Calculated properties

Formula; Space group; Theory; Atomic volume [Å³ per atom]
LuTa₃O₉; P2₁/m, No. 11; r²SCANh; 12.1
La3AsN; R-3; DFT (r2SCAN); 27.4
Cs2SnS3; Cmcm; DFT (r2SCAN); 34.2
HfNiH₃; Cmcm, No. 63; DFT (r2SCAN); 7.6